Computed values

According to r2SCAN+DMFT at 600 K with a fixed double counting, paramagnetic, hexagonal ZnMn3Nb3Si2 (#174) has a paramagnet's gap by DMFT of 0.0 eV, a largest instantaneous local moment along one axis by DMFT of 2.18 μB and a paramagnet's largest lasting local moment along one axis by DMFT of 0.92 μB.

At the r2SCAN+U level, Zn2GaMoO5 (R3m) shows a volume of 11.5 Å³ per atom.

According to DFT (r2SCAN), hexagonal SnZn2Zr2 (#194) has a volume of 20.8 Å³ per atom.

According to DFT (r2SCAN), monoclinic Ti2Zr2N3 (#12) has a volume of 12.3 Å³ per atom.

According to r2SCAN+rVV10, monoclinic Ge2Si3Se5 (#5) has a formation energy of -0.31 eV per atom.

According to r2SCAN with spin-orbit coupling, trigonal PoTeSe (#164) has an inversion energy by r2SCAN (negative if inverted) of -0.33 eV.

At the DFT (r2SCAN) level, half-Heusler PtMnSb shows a bulk modulus of 118 GPa.

According to the RPA on a reaction (on r2SCAN's orbitals), tetragonal Zn2PtPd (#123) has an energy to give off solid Zn by the RPA of 1.11 eV per Zn atom.

At the DFT (PBEsol) level, the (201) surface of MnGe (P213) shows a surface energy of 1.68 J/m².

At the r2SCAN+rVV10 level, orthorhombic Sc2AuBiO6 (#65) shows a formation energy of -2.36 eV per atom.

According to r2SCAN+rVV10, RuIr2O7 (P21212) has a density of 9.49 g/cm³, an energy above competing phases of 21 meV/atom, a cohesive energy of 5.14 eV/atom and a states at Fermi level of 0.49 per eV per atom.

According to DFT (r2SCAN), tetragonal Mn5Nb2Ti3 (#129) has a magnetic moment of 0.21 μB per atom.